Computed values

crystal; symmetry; functional; mean electron mass [electron masses]
NaHTeO4; P2_1/c, monoclinic; GGA-PBE; 0.59
magnesium sulphide; P6_3mc, hexagonal; LDA; 0.24